formula	space group	functional	result
YFeF6	Fm-3m	r2SCAN+U	mean Y Bader volume 12.6 Å³; mean Fe Bader volume 7.2 Å³; mean F Bader volume 17.0 Å³
Sr2ZnGa	P21/m	DFT (r2SCAN)	mean Sr Bader volume 24.0 Å³; mean Zn Bader volume 35.1 Å³; mean Ga Bader volume 41.1 Å³
Mg3ZnGa3Ge2	P-62m	DFT (r2SCAN)	mean Mg Bader volume 6.8 Å³; mean Zn Bader volume 20.2 Å³; mean Ga Bader volume 20.4 Å³; mean Ge Bader volume 30.7 Å³
Li2CaNiF6	R3	r2SCAN+U	mean Li Bader volume 3.0 Å³; mean Ca Bader volume 11.6 Å³; mean Ni Bader volume 9.0 Å³; mean F Bader volume 14.1 Å³
KBaPS4	Pnma	r2SCAN+rVV10	mean K Bader volume 22.8 Å³; mean Ba Bader volume 25.9 Å³; mean P Bader volume 9.8 Å³; mean S Bader volume 32.7 Å³
TiTaPd	P4/nmm	DFT (r2SCAN)	mean Ti Bader volume 12.5 Å³; mean Ta Bader volume 16.7 Å³; mean Pd Bader volume 19.2 Å³
BaRh2Bi2	P21/m	r2SCAN+rVV10	mean Ba Bader volume 25.8 Å³; mean Rh Bader volume 22.6 Å³; mean Bi Bader volume 26.2 Å³
AcMg2NbN4	Pmn21	DFT (r2SCAN)	mean Mg Bader volume 5.5 Å³; mean Ac Bader volume 23.9 Å³; mean Nb Bader volume 12.0 Å³; mean N Bader volume 19.1 Å³
Ti6Pd5Au	Cmmm	DFT (r2SCAN)	mean Ti Bader volume 10.9 Å³; mean Pd Bader volume 20.0 Å³; mean Au Bader volume 22.5 Å³
KMo6S8	R-3	DFT (r2SCAN)	mean K Bader volume 19.3 Å³; mean Mo Bader volume 13.4 Å³; mean S Bader volume 24.5 Å³
copper silver selenide (AgCuSe)	Pnma	DFT (r2SCAN)	mean Ag Bader volume 19.4 Å³; mean Cu Bader volume 14.2 Å³; mean Se Bader volume 24.1 Å³
SrBi5O9	P1	r2SCAN+rVV10	mean Sr Bader volume 16.9 Å³; mean Bi Bader volume 19.8 Å³; mean O Bader volume 15.6 Å³
Mg4RhPt3	I4/mmm	DFT (r2SCAN)	mean Mg Bader volume 5.0 Å³; mean Rh Bader volume 23.0 Å³; mean Pt Bader volume 26.1 Å³
Ni2Pt9Zn	P4/mmm	DFT (r2SCAN)	mean Ni Bader volume 9.9 Å³; mean Pt Bader volume 16.0 Å³; mean Zn Bader volume 9.6 Å³
MnReF6	R-3	r2SCAN+U	mean Mn Bader volume 10.0 Å³; mean Re Bader volume 11.7 Å³; mean F Bader volume 15.2 Å³
Hf3V8Mo	R3m	DFT (r2SCAN)	mean Hf Bader volume 15.9 Å³; mean V Bader volume 15.0 Å³; mean Mo Bader volume 20.9 Å³
thallium dilead pentabromide (TlPb2Br5)	I4/mcm	r2SCAN+rVV10	mean Tl Bader volume 30.3 Å³; mean Pb Bader volume 23.7 Å³; mean Br Bader volume 33.5 Å³
FeNi12As3	P4/mmm	DFT (r2SCAN)	mean Fe Bader volume 10.1 Å³; mean Ni Bader volume 10.5 Å³; mean As Bader volume 14.1 Å³
CaCu2Ga	R-3m	DFT (r2SCAN)	mean Ca Bader volume 15.3 Å³; mean Cu Bader volume 19.4 Å³; mean Ga Bader volume 21.6 Å³
CdSeO4	Pmn21	DFT (r2SCAN)	mean Cd Bader volume 14.8 Å³; mean Se Bader volume 8.1 Å³; mean O Bader volume 14.6 Å³
BaMgAuGa2	Imm2	DFT (r2SCAN)	mean Ba Bader volume 26.7 Å³; mean Mg Bader volume 7.7 Å³; mean Au Bader volume 33.2 Å³; mean Ga Bader volume 25.4 Å³
Sr2ZnGa7	P-4m2	DFT (r2SCAN)	mean Sr Bader volume 19.2 Å³; mean Zn Bader volume 18.7 Å³; mean Ga Bader volume 21.3 Å³
Sr6N3H2I	P-3m1	DFT (r2SCAN)	mean Sr Bader volume 20.1 Å³; mean N Bader volume 22.7 Å³; mean H Bader volume 17.7 Å³; mean I Bader volume 42.1 Å³
La2Cr2Ge2N	C2/m	DFT (r2SCAN)	mean La Bader volume 21.7 Å³; mean Cr Bader volume 13.9 Å³; mean Ge Bader volume 24.9 Å³; mean N Bader volume 14.0 Å³